Computed values

the aqueous conversion of [Co(C3H5NO2S)(H2O)3] (octahedral, quartet, ligand bound by 1 amine N, 1 carboxyl O and 1 thiol S) to [Co(C3H5NO2S)(H2O)2] (trigonal bipyramidal, quartet, ligand bound by 1 amine N, 1 carboxyl O and 1 thiol S), balanced by liquid water; ligand, in any protonation state: L-cysteinate
functional: r2SCAN-D4/SMD//B3LYP-D4 with no outer waters
remark: not checked against measurements
ΔG⦵ at 25 °C: 0.9 kJ/mol

aqueous conversion of [Co(NH3)(OH)(H2O)4]²⁺ (octahedral, singlet) to [Co(NH3)(OH)(H2O)4]²⁺ (octahedral, quintet)
functional: PBE0-D3(BJ)/SMD//B3LYP-D4 with no outer waters
remark: not checked against measurements
ΔG⦵ at 25 °C: -7.8 kJ/mol

aqueous conversion of [Ti(C6H11NO4)(OH)2] (distorted octahedral, singlet, ligand bound by 1 alcohol O, 1 alcohol OH, 1 amine N and 1 carboxyl O, protonated at coordinated alcohol O) to [Ti(C6H10NO4)(OH)(H2O)] (octahedral, singlet, ligand bound by 2 alcohol O, 1 amine N and 1 carboxyl O), balanced by liquid water; ligand, in any protonation state: bicinate
functional: LC-ωPBE-D3(BJ)/SMD//B3LYP-D4 with no outer waters
remark: not checked against measurements
ΔG⦵ at 25 °C: 5.2 kJ/mol

the aqueous conversion of [In(C3H6NO3)(H2O)4]²⁺ (octahedral, singlet, ligand bound by 1 amine N and 1 carboxyl O, protonated at alcohol O) to [In(C3H6NO3)(H2O)5]²⁺ (capped octahedral, singlet, ligand bound by 1 amine N and 1 carboxyl O, protonated at alcohol O), balanced by liquid water; ligand, in any protonation state: L-serinate
functional: r2SCAN-D4/SMD//B3LYP-D4 with no outer waters
remark: not checked against measurements
ΔG⦵ at 25 °C: 21.3 kJ/mol

the aqueous conversion of [Si(C2H4NO2)(OH)3] (trigonal bipyramidal, singlet, ligand bound by 1 O on N and 1 carbonyl O, protonated at amide N) to [Si(C2H4NO2)(OH)3] (tetrahedral, singlet, ligand bound by 1 O on N, protonated at amide N), ligand, in any protonation state: acetohydroxamate
functional: r2SCAN-D4/SMD//B3LYP-D4 with no outer waters
remark: not checked against measurements
ΔG⦵ at 25 °C: 6.9 kJ/mol

aqueous conversion of [Cu(C3H2O4)(OH)]²⁻ (T-shaped, singlet, ligand bound by 2 carboxyl O) to [Cu(C3H2O4)(OH)]²⁻ (linear, singlet, ligand bound by 1 carboxyl O), ligand, in any protonation state: malonate
functional: LC-ωPBE-D3(BJ)/SMD//B3LYP-D4 with no outer waters
remark: not checked against measurements
ΔG⦵ at 25 °C: -10.0 kJ/mol

the aqueous conversion of [VO(H3SiO4)(OH)(H2O)3]⁺ (distorted octahedral, singlet, ligand bound by 1 O, protonated at O ×3) to [VO(H3SiO4)(OH)(H2O)2]⁺ (square pyramidal, singlet, ligand bound by 1 O, protonated at O ×3), balanced by liquid water; ligand, in any protonation state: silicate
functional: r2SCAN-D4/SMD//B3LYP-D4 with no outer waters
remark: not checked against measurements
ΔG⦵ at 25 °C: 14.2 kJ/mol

aqueous conversion of [Co(O2)(H2O)5]⁺ (octahedral, quintet, ligand bound by 1 O) to [Co(O2)(H2O)4]⁺ (octahedral, quintet, ligand bound by 2 O), balanced by liquid water; ligand, in any protonation state: peroxide
functional: r2SCAN-D4/SMD//B3LYP-D4 with no outer waters
remark: not checked against measurements; a ligand is largely a radical, so the oxidation state is only formal
ΔG⦵ at 25 °C: -0.6 kJ/mol

the aqueous conversion of [VF5(H2O)]²⁻ (octahedral, triplet) to [VF5]²⁻ (trigonal bipyramidal, triplet), balanced by liquid water
functional: LC-ωPBE-D3(BJ)/SMD//B3LYP-D4 with no outer waters
remark: not checked against measurements
ΔG⦵ at 25 °C: 7.2 kJ/mol

aqueous conversion of [Ti(NH3)(OH)4] (trigonal bipyramidal, singlet) to [TiO(NH3)(OH)2] (tetrahedral, singlet), balanced by liquid water
functional: LC-ωPBE-D3(BJ)/SMD//B3LYP-D4 with no outer waters
remark: not checked against measurements
ΔG⦵ at 25 °C: 7.4 kJ/mol

the aqueous conversion of [NiCl4(H2O)2]²⁻ (octahedral, triplet) to [NiCl4]²⁻ (tetrahedral, triplet), balanced by liquid water
functional: LC-ωPBE-D3(BJ)/SMD//B3LYP-D4 with no outer waters
remark: not checked against measurements; a species may have a lower form
ΔG⦵ at 25 °C: -32.3 kJ/mol

aqueous conversion of [Hg(C3H4N2)(H2O)5]²⁺ (octahedral, singlet, ligand bound by 1 ring N, protonated at ring N) to [Hg(C3H4N2)(H2O)3]²⁺ (seesaw, singlet, ligand bound by 1 ring N, protonated at ring N), balanced by liquid water; ligand, in any protonation state: imidazole
functional: ωB97M-V/SMD//B3LYP-D4 with 12 explicit outer waters and a learned potential's vibrations
remark: not checked against measurements; unsure by about 10 kJ/mol
ΔG⦵ at 25 °C: 14.0 kJ/mol

aqueous conversion of [In(C6H4O2)(OH)(H2O)3] (octahedral, singlet, ligand bound by 2 phenolic O) to [In(C6H4O2)(OH)(H2O)4] (pentagonal bipyramidal, singlet, ligand bound by 2 phenolic O), balanced by liquid water; ligand, in any protonation state: catecholate
functional: r2SCAN-D4/SMD//B3LYP-D4 with no outer waters
remark: not checked against measurements
ΔG⦵ at 25 °C: 18.8 kJ/mol

aqueous conversion of [FeF5(H2O)]²⁻ (octahedral, sextet) to [FeF5]²⁻ (trigonal bipyramidal, sextet), balanced by liquid water
functional: r2SCAN-D4/SMD//B3LYP-D4 with no outer waters
remark: not checked against measurements
ΔG⦵ at 25 °C: -5.0 kJ/mol

aqueous conversion of [Fe(CN)2(H2O)4]⁺ (octahedral, sextet, ligand bound by 2 C) to [Fe(CN)(HCN)(OH)(H2O)3]⁺ (octahedral, sextet, ligand bound by 1 C and 1 N, protonated at C), balanced by liquid water; ligand, in any protonation state: cyanide
functional: PBE0-D3(BJ)/SMD//B3LYP-D4 with no outer waters
remark: not checked against measurements
ΔG⦵ at 25 °C: -6.3 kJ/mol

the aqueous conversion of [Hf(C3H6NO2)(OH)3(H2O)] (distorted octahedral, singlet, ligand bound by 1 amine N and 1 carboxyl O) to [Hf(C3H7NO2)(OH)4] (trigonal bipyramidal, singlet, ligand bound by 1 carboxyl O, protonated at amine N), balanced by liquid water; ligand, in any protonation state: β-alaninate
functional: PBE0-D3(BJ)/SMD//B3LYP-D4 with no outer waters
remark: not checked against measurements
ΔG⦵ at 25 °C: 16.2 kJ/mol

aqueous conversion of [HfCl(OH)(H2O)6]²⁺ (dodecahedral, singlet) to [HfCl(OH)(H2O)5]²⁺ (pentagonal bipyramidal, singlet), balanced by liquid water
functional: LC-ωPBE-D3(BJ)/SMD//B3LYP-D4 with no outer waters
remark: not checked against measurements
ΔG⦵ at 25 °C: -10.4 kJ/mol

aqueous conversion of [WO(C4H4O6)(OH)2(H2O)] (distorted octahedral, singlet, ligand bound by 1 alcohol O and 1 carboxyl O, protonated at alcohol O and carboxyl O) to [WO(C4H4O6)(OH)2] (octahedral, singlet, ligand bound by 1 alcohol O and 2 carboxyl O, protonated at alcohol O and carboxyl O), balanced by liquid water; ligand, in any protonation state: L-tartrate
functional: ωB97M-V/SMD//B3LYP-D4 with no outer waters
remark: not checked against measurements
ΔG⦵ at 25 °C: 2.4 kJ/mol

aqueous conversion of [In(C2H4NO2)(H2O)4]²⁺ (octahedral, singlet, ligand bound by 1 amine N and 1 carboxyl O) to [In(C2H4NO2)(H2O)5]²⁺ (capped trigonal prismatic, singlet, ligand bound by 1 amine N and 1 carboxyl O), balanced by liquid water; ligand, in any protonation state: glycinate
functional: PBE0-D3(BJ)/SMD//B3LYP-D4 with no outer waters
remark: not checked against measurements
ΔG⦵ at 25 °C: 21.8 kJ/mol

aqueous conversion of [VO(O2)(OH)(H2O)3] (distorted pentagonal bipyramidal, singlet, ligand bound by 2 O) to [VO(HO2)(OH)2] (tetrahedral, singlet, ligand bound by 1 O, protonated at O), balanced by liquid water; ligand, in any protonation state: peroxide
functional: PBE0-D3(BJ)/SMD//B3LYP-D4 with no outer waters
remark: not checked against measurements
ΔG⦵ at 25 °C: -36.5 kJ/mol

the aqueous conversion of [Ge(C6H4O2)2(H2O)2] (octahedral, singlet, ligand bound by 4 phenolic O) to [Ge(C6H4O2)(C6H5O2)(OH)(H2O)] (trigonal bipyramidal, singlet, ligand bound by 3 phenolic O, protonated at phenolic O), balanced by liquid water; ligand, in any protonation state: catecholate
functional: r2SCAN-D4/SMD//B3LYP-D4 with no outer waters
remark: not checked against measurements
ΔG⦵ at 25 °C: 18.5 kJ/mol

the aqueous conversion of [In(NH2OH)(H2O)5]³⁺ (octahedral, singlet, ligand bound by 1 O on N, protonated at amine N) to [In(NH2OH)(H2O)6]³⁺ (capped trigonal prismatic, singlet, ligand bound by 1 O on N, protonated at amine N), balanced by liquid water; ligand, in any protonation state: hydroxylamine
functional: ωB97M-V/SMD//B3LYP-D4 with 12 explicit outer waters and a learned potential's vibrations
remark: not checked against measurements; unsure by about 10 kJ/mol
ΔG⦵ at 25 °C: 33.0 kJ/mol

formation of trigonal-bipyramidal [InF3(OH)(H2O)]⁻(aq) from octahedral [InF3(OH)(H2O)2]⁻(aq) (both singlets), balanced by liquid water
functional: r2SCAN-D4/SMD//B3LYP-D4 with no outer waters
remark: not checked against measurements
ΔG⦵ at 25 °C: 8.6 kJ/mol

aqueous conversion of [Pb(OH)2(H2O)2] (distorted seesaw, singlet) to [Pb(OH)2] (bent, singlet), balanced by liquid water
functional: r2SCAN-D4/SMD//B3LYP-D4 with no outer waters
remark: not checked against measurements
ΔG⦵ at 25 °C: -0.1 kJ/mol